Relaxed structures from a DFT study of Be at the Σ5 (210)[001] symmetric tilt grain boundary in bcc Mo

They can include metastable forms and reference structures, such as a clean host or a free molecule. Learned potentials proposed many of the starting structures, and made any amorphous part.

A slab (BeMo146), relaxed in r2SCAN with the first 21 atoms held:
147
Lattice="12.6031 0 0 0 7.0453 0 0 0 38.36" pbc="T T F"
Mo 2.376 6.385 17.696
Mo 5.518 6.445 17.735
Mo 8.611 6.407 17.716
Mo 11.773 6.369 17.674
Mo 0.765 4.234 18.107
Mo 3.894 4.19 18.112
Mo 7.087 4.167 18.13
Mo 10.257 4.192 18.113
Mo 11.947 1.785 18.876
Mo 1.913 1.766 19.008
Mo 9.458 1.677 19.153
Mo 4.397 1.759 19.28
Mo 6.964 1.787 19.431
Mo 2.398 4.194 20.187
Mo 5.528 4.236 20.19
Mo 8.638 4.195 20.188
Mo 11.805 4.174 20.171
Mo 0.776 6.447 20.563
Mo 3.915 6.391 20.597
Mo 7.118 6.372 20.633
Mo 10.282 6.41 20.575
Mo 8.752 4.841 6.491
Mo 5.521 4.878 6.497
Be 11.708 4.801 6.752
Mo 7.088 2.881 7.045
Mo 0.701 2.815 7.137
Mo 3.976 2.855 7.114
Mo 10.19 2.864 7.076
Mo 11.809 0.741 7.685
Mo 2.354 0.752 7.724
Mo 5.486 0.804 7.7
Mo 8.613 0.79 7.727
Mo 7.053 5.645 8.315
Mo 3.924 5.673 8.332
Mo 0.778 5.715 8.358
Mo 10.186 5.678 8.377
Mo 2.337 3.557 9.039
Mo 5.493 3.522 9.11
Mo 8.637 3.531 9.124
Mo 11.799 3.534 9.063
Mo 0.777 1.407 9.77
Mo 3.902 1.413 9.775
Mo 7.065 1.406 9.775
Mo 10.228 1.415 9.765
Mo 2.347 6.346 10.479
Mo 5.485 6.347 10.482
Mo 8.643 6.35 10.52
Mo 11.807 6.35 10.472
Mo 0.773 4.246 11.169
Mo 3.911 4.247 11.184
Mo 7.065 4.251 11.214
Mo 10.218 4.252 11.193
Mo 2.345 2.13 11.886
Mo 5.494 2.127 11.912
Mo 8.639 2.129 11.912
Mo 11.793 2.124 11.882
Mo 0.769 0.017 12.573
Mo 3.921 0.021 12.602
Mo 7.062 0.029 12.627
Mo 10.207 0.023 12.591
Mo 2.347 4.96 13.31
Mo 5.494 4.955 13.326
Mo 8.638 4.95 13.327
Mo 11.793 4.959 13.297
Mo 0.769 2.857 13.957
Mo 3.921 2.854 13.997
Mo 7.066 2.852 14.026
Mo 10.215 2.853 13.982
Mo 2.352 0.713 14.711
Mo 5.496 0.71 14.739
Mo 8.633 0.706 14.725
Mo 11.793 0.709 14.7
Mo 0.769 5.674 15.411
Mo 3.923 5.681 15.438
Mo 10.215 5.674 15.426
Mo 7.064 5.685 15.47
Mo 5.485 3.545 16.111
Mo 8.658 3.545 16.105
Mo 11.808 3.549 16.072
Mo 2.324 3.552 16.087
Mo 0.764 1.405 16.667
Mo 10.239 1.41 16.701
Mo 3.874 1.421 16.768
Mo 7.08 1.432 16.862
Mo 11.807 1.436 21.445
Mo 2.418 1.423 21.524
Mo 5.528 1.41 21.633
Mo 8.655 1.415 21.606
Mo 0.802 3.543 22.18
Mo 3.968 3.557 22.212
Mo 7.088 3.55 22.226
Mo 10.234 3.552 22.196
Mo 11.829 5.688 22.836
Mo 2.368 5.683 22.859
Mo 5.521 5.678 22.888
Mo 8.68 5.679 22.877
Mo 0.795 0.712 23.564
Mo 3.939 0.713 23.582
Mo 7.102 0.715 23.604
Mo 10.263 0.71 23.569
Mo 2.369 2.857 24.297
Mo 5.522 2.864 24.341
Mo 8.679 2.86 24.327
Mo 11.828 2.855 24.279
Mo 0.795 4.949 24.959
Mo 3.942 4.965 24.992
Mo 7.101 4.963 24.993
Mo 10.257 4.96 24.982
Mo 2.364 0.03 25.695
Mo 5.521 0.027 25.722
Mo 8.682 0.026 25.715
Mo 11.832 0.03 25.681
Mo 0.796 2.136 26.387
Mo 3.942 2.125 26.401
Mo 7.101 2.133 26.417
Mo 10.257 2.124 26.395
Mo 2.371 4.256 27.1
Mo 5.529 4.256 27.125
Mo 8.672 4.255 27.118
Mo 11.826 4.254 27.092
Mo 0.796 6.349 27.771
Mo 7.101 6.347 27.824
Mo 3.958 6.353 27.829
Mo 10.241 6.352 27.822
Mo 2.376 1.41 28.536
Mo 5.535 1.427 28.535
Mo 8.666 1.426 28.53
Mo 11.822 1.409 28.531
Mo 0.798 3.534 29.183
Mo 3.951 3.528 29.197
Mo 10.248 3.528 29.192
Mo 7.1 3.571 29.246
Mo 2.378 5.657 29.972
Mo 5.527 5.7 29.957
Mo 8.673 5.699 29.953
Mo 11.82 5.656 29.968
Mo 0.798 0.772 30.572
Mo 3.968 0.806 30.61
Mo 7.1 0.769 30.575
Mo 10.231 0.805 30.605
Mo 5.474 2.875 31.192
Mo 8.726 2.874 31.19
Mo 2.351 2.886 31.272
Mo 11.846 2.884 31.269
Mo 3.91 4.894 31.801
Mo 10.29 4.895 31.797
Mo 0.795 4.779 31.854

A slab (BeMo146), relaxed in r2SCAN with the first 21 atoms held:
147
Lattice="12.6031 0 0 0 7.0453 0 0 0 38.36" pbc="T T F"
Mo 2.376 6.385 17.696
Mo 5.518 6.445 17.735
Mo 8.611 6.407 17.716
Mo 11.773 6.369 17.674
Mo 0.765 4.234 18.107
Mo 3.894 4.19 18.112
Mo 7.087 4.167 18.13
Mo 10.257 4.192 18.113
Mo 11.947 1.785 18.876
Mo 1.913 1.766 19.008
Mo 9.458 1.677 19.153
Mo 4.397 1.759 19.28
Mo 6.964 1.787 19.431
Mo 2.398 4.194 20.187
Mo 5.528 4.236 20.19
Mo 8.638 4.195 20.188
Mo 11.805 4.174 20.171
Mo 0.776 6.447 20.563
Mo 3.915 6.391 20.597
Mo 7.118 6.372 20.633
Mo 10.282 6.41 20.575
Mo 5.481 4.864 6.501
Mo 8.651 4.861 6.497
Mo 0.768 2.693 7.139
Mo 3.972 2.866 7.113
Mo 7.067 2.87 7.06
Mo 10.162 2.868 7.109
Mo 2.329 0.793 7.703
Mo 5.486 0.787 7.721
Mo 8.65 0.786 7.717
Mo 11.809 0.794 7.7
Mo 7.067 5.639 8.32
Mo 3.933 5.657 8.335
Mo 10.203 5.659 8.33
Mo 0.767 5.75 8.42
Mo 2.341 3.553 9.048
Mo 11.796 3.555 9.044
Mo 5.494 3.531 9.12
Mo 8.642 3.53 9.116
Mo 0.767 1.428 9.794
Mo 3.904 1.417 9.778
Mo 7.067 1.398 9.782
Mo 10.232 1.417 9.771
Mo 2.331 6.35 10.46
Mo 5.479 6.35 10.503
Mo 8.656 6.35 10.497
Mo 11.806 6.35 10.455
Mo 0.767 4.24 11.177
Mo 3.912 4.248 11.189
Mo 10.224 4.249 11.18
Mo 7.067 4.251 11.216
Mo 2.347 2.129 11.891
Mo 5.497 2.129 11.915
Mo 8.637 2.128 11.91
Mo 11.792 2.128 11.886
Mo 0.77 0.018 12.575
Mo 3.926 0.021 12.603
Mo 7.066 0.027 12.628
Mo 10.208 0.021 12.59
Mo 2.347 4.964 13.306
Mo 5.496 4.954 13.329
Mo 8.637 4.955 13.322
Mo 11.793 4.964 13.296
Mo 0.768 2.857 13.96
Mo 3.921 2.855 13.999
Mo 7.067 2.85 14.026
Mo 10.214 2.857 13.978
Mo 2.351 0.713 14.714
Mo 5.496 0.711 14.736
Mo 8.633 0.708 14.724
Mo 11.792 0.713 14.699
Mo 0.769 5.675 15.411
Mo 3.923 5.681 15.441
Mo 10.214 5.675 15.427
Mo 7.065 5.685 15.47
Mo 5.486 3.545 16.111
Mo 8.659 3.547 16.103
Mo 2.324 3.555 16.085
Mo 11.808 3.551 16.071
Mo 0.764 1.406 16.666
Mo 10.239 1.411 16.7
Mo 3.874 1.421 16.77
Mo 7.082 1.432 16.865
Mo 11.808 1.435 21.443
Mo 2.417 1.421 21.524
Mo 5.529 1.409 21.633
Mo 8.657 1.414 21.603
Mo 0.803 3.542 22.18
Mo 7.089 3.549 22.226
Mo 3.968 3.556 22.213
Mo 10.235 3.552 22.196
Mo 11.83 5.687 22.834
Mo 2.368 5.682 22.861
Mo 5.522 5.676 22.886
Mo 8.68 5.68 22.875
Mo 0.796 0.711 23.565
Mo 3.94 0.712 23.583
Mo 7.101 0.716 23.604
Mo 10.263 0.711 23.568
Mo 2.371 2.854 24.298
Mo 5.523 2.863 24.343
Mo 8.681 2.859 24.32
Mo 11.831 2.855 24.279
Mo 0.797 4.948 24.961
Mo 3.942 4.962 24.993
Mo 7.101 4.962 24.991
Mo 10.258 4.96 24.98
Mo 2.366 0.027 25.697
Mo 5.521 0.023 25.72
Mo 8.683 0.027 25.714
Mo 11.834 0.028 25.677
Mo 0.797 2.136 26.39
Mo 3.941 2.125 26.405
Mo 7.101 2.136 26.417
Mo 10.256 2.125 26.392
Mo 2.374 4.247 27.104
Mo 5.526 4.256 27.128
Mo 8.673 4.255 27.114
Mo 11.829 4.255 27.094
Mo 7.103 6.345 27.822
Mo 0.79 6.351 27.771
Mo 3.965 6.355 27.827
Mo 10.239 6.352 27.821
Mo 2.377 1.405 28.538
Mo 5.545 1.427 28.521
Mo 8.669 1.431 28.534
Mo 11.813 1.412 28.514
Mo 0.79 3.524 29.2
Mo 3.963 3.511 29.22
Mo 10.248 3.53 29.184
Mo 7.102 3.573 29.25
Mo 2.38 5.632 29.94
Mo 8.674 5.686 29.948
Mo 5.528 5.692 29.957
Mo 11.821 5.655 29.966
Mo 0.758 0.74 30.591
Mo 3.994 0.78 30.628
Mo 7.093 0.784 30.556
Mo 10.239 0.825 30.596
Mo 5.503 2.864 31.203
Mo 8.732 2.883 31.207
Mo 2.341 2.849 31.305
Mo 11.829 2.887 31.259
Mo 3.877 4.94 31.819
Mo 10.296 4.862 31.806
Mo 0.835 4.909 31.857
Be 2.368 6.938 32.169

A slab (BeMo146), relaxed in r2SCAN with the first 21 atoms held:
147
Lattice="12.6031 0 0 0 7.0453 0 0 0 38.36" pbc="T T F"
Mo 2.376 6.385 17.696
Mo 5.518 6.445 17.735
Mo 8.611 6.407 17.716
Mo 11.773 6.369 17.674
Mo 0.765 4.234 18.107
Mo 3.894 4.19 18.112
Mo 7.087 4.167 18.13
Mo 10.257 4.192 18.113
Mo 11.947 1.785 18.876
Mo 1.913 1.766 19.008
Mo 9.458 1.677 19.153
Mo 4.397 1.759 19.28
Mo 6.964 1.787 19.431
Mo 2.398 4.194 20.187
Mo 5.528 4.236 20.19
Mo 8.638 4.195 20.188
Mo 11.805 4.174 20.171
Mo 0.776 6.447 20.563
Mo 3.915 6.391 20.597
Mo 7.118 6.372 20.633
Mo 10.282 6.41 20.575
Be 7.066 6.957 6.15
Mo 5.542 4.927 6.487
Mo 8.59 4.925 6.484
Mo 7.067 2.829 7.014
Mo 0.769 2.705 7.135
Mo 3.945 2.861 7.109
Mo 10.19 2.864 7.106
Mo 2.333 0.797 7.72
Mo 5.446 0.763 7.709
Mo 8.691 0.762 7.705
Mo 11.806 0.798 7.717
Mo 3.932 5.663 8.341
Mo 10.205 5.664 8.335
Mo 7.068 5.612 8.36
Mo 0.768 5.743 8.415
Mo 2.338 3.553 9.044
Mo 11.799 3.554 9.04
Mo 5.481 3.515 9.098
Mo 8.655 3.515 9.094
Mo 0.768 1.43 9.795
Mo 3.895 1.419 9.796
Mo 7.067 1.394 9.78
Mo 10.242 1.419 9.789
Mo 2.33 6.347 10.463
Mo 11.808 6.348 10.459
Mo 5.472 6.35 10.504
Mo 8.662 6.35 10.499
Mo 0.768 4.241 11.182
Mo 3.915 4.248 11.187
Mo 7.067 4.242 11.21
Mo 10.222 4.249 11.177
Mo 2.346 2.131 11.893
Mo 5.498 2.129 11.911
Mo 8.636 2.128 11.906
Mo 11.793 2.13 11.888
Mo 0.77 0.017 12.578
Mo 3.928 0.016 12.606
Mo 7.066 0.024 12.626
Mo 10.207 0.015 12.593
Mo 2.347 4.963 13.309
Mo 5.498 4.951 13.328
Mo 8.636 4.952 13.322
Mo 11.792 4.963 13.299
Mo 7.067 2.848 14.026
Mo 0.768 2.856 13.967
Mo 3.922 2.854 13.997
Mo 10.213 2.855 13.977
Mo 2.351 0.713 14.714
Mo 5.497 0.709 14.735
Mo 8.632 0.706 14.723
Mo 11.792 0.713 14.7
Mo 0.769 5.676 15.413
Mo 3.923 5.68 15.443
Mo 10.214 5.674 15.429
Mo 7.065 5.684 15.469
Mo 5.486 3.544 16.111
Mo 8.659 3.545 16.102
Mo 11.808 3.55 16.072
Mo 2.324 3.554 16.086
Mo 0.764 1.405 16.669
Mo 10.238 1.411 16.701
Mo 3.875 1.421 16.77
Mo 7.082 1.432 16.866
Mo 11.807 1.436 21.445
Mo 2.417 1.423 21.524
Mo 5.528 1.41 21.634
Mo 8.655 1.415 21.606
Mo 0.802 3.543 22.18
Mo 7.088 3.55 22.227
Mo 3.967 3.557 22.212
Mo 10.234 3.552 22.196
Mo 11.829 5.688 22.836
Mo 2.368 5.683 22.859
Mo 5.521 5.678 22.888
Mo 8.68 5.679 22.877
Mo 0.795 0.712 23.564
Mo 3.939 0.713 23.582
Mo 7.102 0.715 23.604
Mo 10.263 0.71 23.569
Mo 2.369 2.857 24.297
Mo 5.522 2.864 24.341
Mo 8.679 2.86 24.327
Mo 11.828 2.855 24.279
Mo 0.794 4.948 24.96
Mo 3.942 4.965 24.993
Mo 7.101 4.963 24.993
Mo 10.257 4.96 24.982
Mo 2.363 0.03 25.695
Mo 5.521 0.027 25.722
Mo 8.682 0.026 25.715
Mo 11.831 0.03 25.681
Mo 0.796 2.135 26.388
Mo 3.941 2.125 26.401
Mo 7.101 2.133 26.418
Mo 10.256 2.124 26.395
Mo 2.371 4.255 27.1
Mo 5.529 4.256 27.125
Mo 8.671 4.254 27.119
Mo 11.825 4.254 27.093
Mo 0.796 6.348 27.772
Mo 7.1 6.347 27.824
Mo 3.957 6.353 27.83
Mo 10.241 6.351 27.822
Mo 2.375 1.409 28.537
Mo 5.535 1.427 28.536
Mo 8.665 1.426 28.531
Mo 11.822 1.408 28.532
Mo 0.797 3.534 29.183
Mo 3.95 3.528 29.198
Mo 10.248 3.528 29.193
Mo 7.099 3.571 29.247
Mo 2.378 5.657 29.973
Mo 5.526 5.7 29.958
Mo 8.672 5.699 29.954
Mo 11.819 5.655 29.968
Mo 0.797 0.772 30.573
Mo 3.967 0.806 30.611
Mo 7.099 0.768 30.575
Mo 10.23 0.805 30.605
Mo 5.473 2.875 31.193
Mo 8.725 2.874 31.191
Mo 2.351 2.885 31.273
Mo 11.845 2.883 31.27
Mo 3.909 4.893 31.802
Mo 10.289 4.894 31.798
Mo 0.794 4.778 31.855
